Calculated properties

Task: estimate the PET-MAD-S 1.6 (machine-learned potential) result for hexagonal-diamond germanium (P6_3/mmc) (+2.4% isotropic strain within the (0001) plane).
Answer: lowest Γ-point phonon frequency excluding acoustic modes (imaginary reported as negative) 61.42 1/cm

Task: estimate the GGA-PBEsol result for tetragonal ZnCa2As2 (I4/mmm).
Answer: lowest Γ-point phonon frequency excluding acoustic modes (imaginary reported as negative) 38.24 1/cm

Task: estimate the r²SCAN result for rhombohedral germanium telluride (under biaxial strain of +1.6% in the (11-20) plane, other dimensions fixed).
Answer: lowest Γ-point phonon frequency excluding acoustic modes (imaginary reported as negative) 102.7 1/cm

Q: What does rVV10 give for rhombohedral tungsten diselenide (WSe2) (R3m) (at the lattice parameters of WS2)?
A: The lowest Γ-point phonon frequency excluding acoustic modes (imaginary reported as negative) is 176.6 1/cm.

Task: estimate the PBE+D3(BJ) result for BiSbSTe2 (R3m).
Answer: lowest Γ-point phonon frequency excluding acoustic modes (imaginary reported as negative) 42.79 1/cm

Q: What does GGA-PBEsol give for rhombohedral Al2AsSb (R3m) (+3.6% shear, axes [0001] and [1-100])?
A: The lowest Γ-point phonon frequency excluding acoustic modes (imaginary reported as negative) is 55.38 1/cm.

Task: estimate the PBEsol+D3(BJ) result for In5AlP6 (P3m1).
Answer: lowest Γ-point phonon frequency excluding acoustic modes (imaginary reported as negative) 33.89 1/cm

Q: What does r²SCAN give for HfTi3O8 (P-42m) (on the lattice of HfZr3O8)?
A: The lowest Γ-point phonon frequency excluding acoustic modes (imaginary reported as negative) is -194.3 1/cm, the ε∞ (isotropic average) is 6.696 and the orientationally averaged refractive index in the long-wavelength limit is 2.588.